Calculated properties

crystal	space group	case	theory	energy relative to the unstrained cell [meV/atom]	mean in-plane stress, positive in tension [GPa]
Mg$_{2}$Sn$_{2}$As$_{3}$	R3m, #160	-3% biaxial strain in the (10-10) plane, other dimensions held	PET-OMAD-S (machine-learned potential)	14.84	-3.827